When Y4CdS2 (Cmcm, #63) is calculated with r2SCAN+rVV10, the elastic shear modulus is 36 GPa and the tensile modulus is 94 GPa.

We ran r2SCAN+rVV10 on Ba3GeCl2 (C2/m, #12) and found that its elastic shear modulus is 15 GPa and its tensile modulus is 37 GPa.

When AsS2 (P21) is calculated with r2SCAN+rVV10, the elastic shear modulus is 12 GPa and the tensile modulus is 30 GPa.

We ran r2SCAN+rVV10 on Na6MgZr3Si2O8(PO4)4 (P1, #1) and found that its elastic shear modulus is 52 GPa and its tensile modulus is 128 GPa.

When Mn4FeGa (Cm, #8) is calculated with r2SCAN, the elastic shear modulus is 63 GPa and the tensile modulus is 154 GPa.

We ran r2SCAN on Lu2O2(O2) (C2/m) and found that its elastic shear modulus is 78 GPa and its tensile modulus is 203 GPa.

When Zr3TaC4 (Pm-3m, #221) is calculated with r2SCAN, the elastic shear modulus is 197 GPa and the tensile modulus is 470 GPa.

When ZrSnS3 (Pnma, #62) is calculated with r2SCAN+rVV10, the elastic shear modulus is 20 GPa and the tensile modulus is 51 GPa.

When Pb3GeS4 (Pm, #6) is calculated with r2SCAN, the elastic shear modulus is 17 GPa and the tensile modulus is 43 GPa.

When ScTaC (Pmmn, #59) is calculated with r2SCAN, the elastic shear modulus is 86 GPa and the tensile modulus is 213 GPa.

When Pr2WN4 (Fddd, #70) is calculated with r2SCAN, the elastic shear modulus is 41 GPa and the tensile modulus is 112 GPa.

We ran r2SCAN on Li3SbO4 (lithium orthoantimonate) (P2/c, #13) and found that its elastic shear modulus is 64 GPa and its tensile modulus is 158 GPa.